We ran r²SCAN molecular dynamics on the recoil ejection of Mg from the surface of MgO(100) with each replaced O exchanged for 2 F, 11.4 per nm², starting from the bare surface (15.9 eV Mg recoil perpendicular to and away from the surface, site 0.45 Å below the outermost atom, 5 Mg–F surface bonds, cell area 1.41 nm², 0 K, one run) and found that its attractive force drawing Mg back to the surface after 4.84 fs is 2.12 eV/Å, its attractive force drawing Mg back to the surface after 9.85 fs is 4.14 eV/Å, its attractive force drawing Mg back to the surface after 14.33 fs is 5.63 eV/Å, its attractive force drawing Mg back to the surface after 20.39 fs is 5.25 eV/Å, its attractive force drawing Mg back to the surface after 27.55 fs is 3.89 eV/Å and its attractive force drawing Mg back to the surface after 34.56 fs is 2.66 eV/Å.